CsFeO8S2 (P-3, #147) was studied in r2SCAN+U, where its ab-plane hole mass equals 12 mₑ and its m*h,∥c equals 6.4 mₑ.
Within r2SCAN, CuLaPuS4 (P-1, #2) is found to have an effective hole mass 4° away from the [01−1] direction of 3.4 mₑ, a valence-band hole effective mass at an angle of 9° to the reciprocal axis a* of 12 mₑ and an effective hole mass 10° away from the [011] direction of 18 mₑ.
CaO5Ti2 (Cmcm, #63) was studied in r2SCAN, where its m*h,∥c equals 0.98 mₑ, its hole effective mass along b equals 4.2 mₑ and its effective hole mass parallel to a equals 5.8 mₑ.
Within r2SCAN+rVV10, ordered MgI1.5Br0.5 (C2/m, #12) is found to have a hole effective mass along b of 0.37 mₑ, an effective hole mass parallel to a of 2.3 mₑ and an effective hole mass along the ab-plane normal of 30 mₑ.
Br4CoMn (C2/m, #12) was studied in r2SCAN+U+rVV10, where its hole effective mass along b equals 1.4 mₑ and its m*h,∥c equals 2.8 mₑ.
Mn2Cr3O12 (P21/c) was studied in r2SCAN+U, where its effective hole mass 8° away from the [10−1] direction equals 14 mₑ.
Rb3PaSe4 (Cmmm) was studied in r2SCAN+rVV10, where its m*h,∥c equals 0.97 mₑ, its hole effective mass along b equals 1.2 mₑ and its effective hole mass parallel to a equals 1.4 mₑ.
LiCuSbO4 (Imma) was studied in r2SCAN, where its effective hole mass parallel to a equals 1.9 mₑ, its m*h,∥c equals 4.4 mₑ and its hole effective mass along b equals 8.5 mₑ.
F9K3Li2Ru (P-3m1, #164) was studied in r2SCAN, where its ab-plane hole mass equals 18 mₑ.
Within r2SCAN+rVV10, C24H20I2N4O10 (P-1, #2) is found to have a [110] hole mass of 0.46 mₑ.
Within r2SCAN, Cs2F5Yb (C2/m, #12) is found to have a hole effective mass along b of 46 mₑ.
Within r2SCAN, Bi2BrO4Pr (P4/mmm, #123) is found to have an ab-plane hole mass of 1.1 mₑ and a m*h,∥c of 1.3 mₑ.
Cr2MnRb2Se6 (C2/m, #12) was studied in r2SCAN+rVV10, where its effective hole mass parallel to a equals 1.1 mₑ, its hole effective mass along b equals 1.1 mₑ and its effective hole mass along the ab-plane normal equals 29 mₑ.
Within r2SCAN+rVV10, C12H10Cl2N2S2 (Cc, #9) is found to have a hole band mass in a direction inclined at 10° to [100] of 3.4 mₑ and a hole effective mass mh* at 10° from the (001) normal of 7.0 mₑ.
Within r2SCAN+U, KUBr5 (C2/c) is found to have a hole effective mass along b of 11 mₑ and an effective hole mass parallel to a of 15 mₑ.
O8SrTc2 (R-3, #148) was studied in r2SCAN, where its ab-plane hole mass equals 7.6 mₑ and its m*h,∥c equals 14 mₑ.
La3Mg2O14Sb3 (R-3m, #166) was studied in r2SCAN, where its ab-plane hole mass equals 3.8 mₑ and its m*h,∥c equals 3.4 mₑ.
Within r2SCAN+rVV10, Br6GaK2Sb (R3, #146) is found to have an ab-plane hole mass of 0.16 mₑ and a m*h,∥c of 0.19 mₑ.
BeNaO4V (I-4, #82) was studied in r2SCAN, where its ab-plane hole mass equals 7.9 mₑ and its m*h,∥c equals 12 mₑ.
C10H8N6O7 (P-1, #2) was studied in r2SCAN+rVV10, where its effective hole mass parallel to a equals 0.89 mₑ and its effective hole mass 14° away from the [011] direction equals 33 mₑ.
C12H20N6O8S2Zn (C2/m, #12) was studied in r2SCAN+rVV10, where its hole effective mass along b equals 1.6 mₑ and its valence-band hole effective mass at an angle of 9° to the reciprocal axis a* equals 11 mₑ.
Within r2SCAN, Ir2O6Sr (P-31m, #162) is found to have an ab-plane hole mass of 2.8 mₑ and a m*h,∥c of 9.8 mₑ.
CrLiO14P4V (P1, #1) was studied in r2SCAN+U, where its effective hole mass parallel to a equals 3.1 mₑ.
Within r2SCAN, Ca2O4Zr (Pbam, #55) is found to have a hole effective mass along b of 2.2 mₑ, a m*h,∥c of 3.2 mₑ and an effective hole mass parallel to a of 4.9 mₑ.